| Compound | Space group | System | Theory | Remark | Result |
|---|---|---|---|---|---|
| CuAg2NbS3Te | Cm | Cm order with 50% unlike pairs | PET-MAD-S 1.6 (machine-learned potential) | - | E<sub>form</sub> -0.6 eV atom⁻¹ |
| MnIr2Al4 | R-3m | - | DFT (r2SCAN) | - | v<sub>t</sub> (polycrystal) 3.131 km s⁻¹; Debye temperature from elastic wave velocities 422.1 K |
| tetragonal Zn<sub>2</sub>GeO<sub>4</sub> | I-42d, #122 | - | MACE-MPA-0 (machine-learned potential) | - | Hill-averaged shear modulus G<sub>H</sub> 38.54 GPa; Young's modulus (Voigt–Reuss–Hill average) 103.9 GPa; stiffness matrix element C11 141.9 GPa; stiffness matrix element C12 98.65 GPa; stiffness matrix element C13 98.65 GPa; stiffness matrix element C33 150.5 GPa |
| orthorhombic PdS<sub>2</sub> | Pnnm, #58 | (100)-plane biaxial strain: +1.2% | DFT (r2SCAN) | - | density of states within about 0.2 eV of the Fermi energy 0.536 states/eV per atom; E(ε) − E(0) 2.104 meV/atom; average in-plane stress (tensile positive) 1.523 GPa |
| montroydite (HgO) | Pnma | -2.4% biaxial strain in the (010) plane, other dimensions held | rev-vdW-DF2 | - | conduction-band effective mass 0.77 m_0 |
| orthorhombic FeSn<sub>2</sub> | Fddd, #70 | - | SCAN+rVV10 | doubtful: it includes the strain energy of another functional's geometry | E<sub>form</sub> 0.1 eV atom⁻¹ |
| tetragonal CsLiHgTe<sub>2</sub> | I-4m2, #119 | - | DFT-PBEsol | - | bulk modulus B<sub>0</sub> 21 GPa |
| CaLaGa4 | F-43m | - | MACE-MPA-0 (machine-learned potential) | - | bulk modulus B<sub>0</sub> 51 GPa |
| tetragonal Hf<sub>2</sub>ZrGe<sub>2</sub> | P4/mbm, #127 | using the Hf<sub>2</sub>VGe<sub>2</sub> cell parameters | DFT-PBEsol | - | bulk modulus B<sub>0</sub> 206 GPa |
| trigonal Zr<sub>3</sub>TaC<sub>2</sub> | P-3m1, #164 | - | MACE-MPA-0 (machine-learned potential) | - | volume per atom 16 Å3/atom |
| hexagonal MgPtO<sub>3</sub> | P6<sub>3</sub>22, #182 | - | MACE-MPA-0 (machine-learned potential) | - | Hill-averaged shear modulus G<sub>H</sub> 49.93 GPa; Young's modulus (Voigt–Reuss–Hill average) 131.6 GPa; stiffness matrix element C11 183.5 GPa; stiffness matrix element C12 74.44 GPa; stiffness matrix element C13 63.58 GPa; stiffness matrix element C33 345.0 GPa |
| tetragonal Hg<sub>2</sub>Zn<sub>5</sub>Te<sub>7</sub> | I-4m2, #119 | - | vdW-DF-cx | - | E<sub>form</sub> -0.2 eV atom⁻¹ |